{"compound": "LuCuSi", "space_group": "P6_3/mmc, no. 194", "system": "geometry optimized at the r²SCAN level", "method": "HSE06", "ballistic conductance per unit area across the (0001) plane [×10¹⁵ S/m²]": 0.144, "ballistic conductance per unit area across the (10-10) plane [×10¹⁵ S/m²]": 0.284, "ballistic conductance per unit area across the (11-20) plane [×10¹⁵ S/m²]": 0.290, "ballistic conductance per unit area across the (10-11) plane [×10¹⁵ S/m²]": 0.269}
{"compound": "Rb3Au7", "space_group": "Cmmm, no. 65", "system": "crystal structure from r2SCAN, cell edges a, c, b in order of increasing length", "method": "r2SCAN", "ballistic conductance per unit area across the (001) plane [×10¹⁵ S/m²]": 0.307, "ballistic conductance per unit area across the (100) plane [×10¹⁵ S/m²]": 0.133, "ballistic conductance per unit area across the (010) plane [×10¹⁵ S/m²]": 0.168, "ballistic conductance per unit area across the (110) plane [×10¹⁵ S/m²]": 0.149, "ballistic conductance per unit area across the (101) plane [×10¹⁵ S/m²]": 0.231, "ballistic conductance per unit area across the (011) plane [×10¹⁵ S/m²]": 0.278}
{"compound": "La2Au", "space_group": "Pnma, no. 62", "system": "r2SCAN cell and atomic positions, with c > a > b", "method": "r2SCAN with spin–orbit coupling", "ballistic conductance per unit area across the (001) plane [×10¹⁵ S/m²]": 0.204, "ballistic conductance per unit area across the (100) plane [×10¹⁵ S/m²]": 0.342, "ballistic conductance per unit area across the (010) plane [×10¹⁵ S/m²]": 0.382, "ballistic conductance per unit area across the (110) plane [×10¹⁵ S/m²]": 0.395, "ballistic conductance per unit area across the (101) plane [×10¹⁵ S/m²]": 0.303, "ballistic conductance per unit area across the (011) plane [×10¹⁵ S/m²]": 0.360}
{"compound": "Y2CH2", "space_group": "P-3m1", "system": "r2SCAN structure", "method": "LAK", "remark": "its Fermi surface is small, so slight doping could change this greatly", "ballistic conductance per unit area across the (0001) plane [×10¹⁵ S/m²]": 0.0294, "ballistic conductance per unit area across the (10-10) plane [×10¹⁵ S/m²]": 0.0242, "ballistic conductance per unit area across the (11-20) plane [×10¹⁵ S/m²]": 0.0241, "ballistic conductance per unit area across the (10-11) plane [×10¹⁵ S/m²]": 0.0247}
{"compound": "NiAs-type RhBi", "space_group": "P6_3/mmc, no. 194", "system": "geometry optimized at the r²SCAN level", "method": "r2SCAN", "remark": "the lattice has imaginary phonons at 295 K in one or more functionals", "ballistic conductance per unit area across the (0001) plane [×10¹⁵ S/m²]": 0.744, "ballistic conductance per unit area across the (10-10) plane [×10¹⁵ S/m²]": 0.869, "ballistic conductance per unit area across the (11-20) plane [×10¹⁵ S/m²]": 0.856, "ballistic conductance per unit area across the (10-11) plane [×10¹⁵ S/m²]": 0.808}
{"compound": "ScCoB4", "space_group": "Pbam, no. 55", "system": "after r2SCAN structural relaxation, unit cell with c < a < b", "method": "r2SCAN", "ballistic conductance per unit area across the (001) plane [×10¹⁵ S/m²]": 0.370, "ballistic conductance per unit area across the (100) plane [×10¹⁵ S/m²]": 0.397, "ballistic conductance per unit area across the (010) plane [×10¹⁵ S/m²]": 0.391, "ballistic conductance per unit area across the (110) plane [×10¹⁵ S/m²]": 0.403, "ballistic conductance per unit area across the (101) plane [×10¹⁵ S/m²]": 0.375, "ballistic conductance per unit area across the (011) plane [×10¹⁵ S/m²]": 0.369}
{"compound": "B20 PtAl", "method": "r2SCAN with spin–orbit coupling", "remark": "not checked against measurements", "ballistic conductance per unit area across the (001) plane [×10¹⁵ S/m²]": 0.188, "ballistic conductance per unit area across the (110) plane [×10¹⁵ S/m²]": 0.190, "ballistic conductance per unit area across the (111) plane [×10¹⁵ S/m²]": 0.194, "mean ballistic G/A, averaged over all planes [×10¹⁵ S/m²]": 0.191}
{"compound": "BaIn", "space_group": "Cmcm", "system": "r2SCAN structure, axes c < a < b", "method": "HSE06", "ballistic conductance per unit area across the (111) plane [×10¹⁵ S/m²]": 0.127}